Crystal  Symmetry  System  Method  Remark  Result
ZrCuGa  Imm2  neutral Ga vacancy defect, periodic cell with 24 atoms  r2SCAN  -  electronic density of states near the Fermi level (within about 0.4 eV) 0.675 states/eV per atom
Ba3MnSn2O9  P-3m1  neutral Sn vacancy, 30-atom cell  HSE06  doubtful  theoretical largest eigenvalue gap in the neighborhood of the Fermi level 0.719 eV